orthorhombic MgCuAs (magnesium copper arsenide) (space group Pnma) by r2SCAN → effective mass of holes in the b direction 0.077 mₑ, effective mass of holes in the a direction 1.6 mₑ, hole mass parallel to the c-axis 2.3 mₑ
monoclinic YAuO3 (yttrium gold oxide) (space group P21/m) by r2SCAN → hole eff. mass (3° from [101]) 1.1 mₑ, effective mass of holes in the b direction 1.3 mₑ, hole effective mass at 28° from the a axis 7.2 mₑ
LaYO2(O2) (space group Cm) by r2SCAN → effective mass of holes in the b direction 1.4 mₑ, hole eff. mass (13° from bc-plane normal) 3.0 mₑ, m* of holes at 13° from the c-axis 6.4 mₑ
Na5InS4 (space group P21/m) by r2SCAN → hole eff. mass (3° from bc-plane normal) 0.47 mₑ, m* of holes at 3° from the c-axis 2.7 mₑ, effective mass of holes in the b direction 2.9 mₑ
rhombohedral NaCeS2 (sodium cerium sulfide) (space group R-3m) by r2SCAN → ab-plane hole mass 20 mₑ
orthorhombic C2H7N4NaO2 (space group Pnma) by r2SCAN+rVV10 → effective mass of holes in the b direction 5.8 mₑ, effective mass of holes in the a direction 8.0 mₑ
Ba5As3H (space group P63/mcm) by r2SCAN+rVV10 → ab-plane hole mass 0.44 mₑ, hole mass parallel to the c-axis 0.20 mₑ
monoclinic Cs2Tl3Cl5 (cesium thallium chloride) (space group C2/m) by r2SCAN+rVV10 → hole eff. mass (6° from bc-plane normal) 1.4 mₑ, effective mass of holes in the b direction 6.8 mₑ, m* of holes at 6° from the c-axis 11 mₑ
K2PmPuTe4 (space group P2/m) by r2SCAN+rVV10 → effective mass of holes in the b direction 0.31 mₑ, effective mass of holes in the a direction 0.74 mₑ, effective hole mass along the ab-plane normal 3.2 mₑ
trigonal BaRuIrO6 (barium ruthenium iridium oxide) (space group P312) by r2SCAN → ab-plane hole mass 18 mₑ
trigonal H2Mg5O6 (space group P-3m1) by r2SCAN+rVV10 → ab-plane hole mass 1.9 mₑ
monoclinic Mg5CdO6 (magnesium cadmium oxide) (space group C2/m) by r2SCAN → effective mass of holes at 35° to the ab-plane normal 0.69 mₑ, effective mass of holes in the b direction 1.4 mₑ, hole effective mass at 35° from the a axis 6.2 mₑ
C28H22Cd3O20P4 (space group P-1) by r2SCAN+rVV10 → hole effective mass at 4° from the a axis 2.8 mₑ, hole mass 4° off the (010) normal 11 mₑ
monoclinic C6H7Br2N (space group P21/c) by r2SCAN+rVV10 → hole effective mass at 20° from the a axis 8.5 mₑ, effective mass of holes in the b direction 18 mₑ, effective mass of holes at 20° to the ab-plane normal 34 mₑ
orthorhombic Ca3MnO4 (calcium manganese oxide) (space group Cmmm) by r2SCAN+U → effective mass of holes in the b direction 1.6 mₑ, hole mass parallel to the c-axis 2.8 mₑ, effective mass of holes in the a direction 3.3 mₑ
MnSc2Se2S2 (space group Cm) by r2SCAN → effective mass of holes in the b direction 0.25 mₑ, m* of holes at 4° from the c-axis 1.0 mₑ, hole eff. mass (4° from bc-plane normal) 1.5 mₑ
RbTiVBr6 (space group C2/c) by r2SCAN+U+rVV10 → effective mass of holes in the a direction 17 mₑ, effective mass of holes in the b direction 28 mₑ
triclinic Li6V5O12 (lithium vanadium oxide) (space group P1) by r2SCAN+U → hole mass 22° off the (010) normal 3.9 mₑ, hole effective mass at 25° from the a axis 6.6 mₑ, hole eff. mass (14° from [111]) 19 mₑ
tetragonal CrTiSnO6 (chromium titanium tin oxide) (space group P42nm) by r2SCAN+U → ab-plane hole mass 2.3 mₑ, hole mass parallel to the c-axis 5.3 mₑ
triclinic As2O7RbRh (space group P-1) by r2SCAN → hole effective mass mh* at 9° from [010] 2.5 mₑ, effective mass of holes at 8° to the ab-plane normal 7.8 mₑ, hole effective mass at 16° from the a axis 19 mₑ
rhombohedral TlIn2UI6 (thallium indium uranium iodide) (space group R3) by r2SCAN+U → ab-plane hole mass 4.8 mₑ
trigonal RbKNa2O2 (rubidium potassium sodium oxide) (space group P-3m1) by r2SCAN → ab-plane hole mass 4.8 mₑ, hole mass parallel to the c-axis 3.0 mₑ
YAlO3 (space group Cmcm) by r2SCAN → hole mass parallel to the c-axis 1.1 mₑ, effective mass of holes in the b direction 1.6 mₑ, effective mass of holes in the a direction 1.9 mₑ
trigonal Br5ClCu6 (space group P3m1) by r2SCAN+rVV10 → ab-plane hole mass 4.8 mₑ, hole mass parallel to the c-axis 3.5 mₑ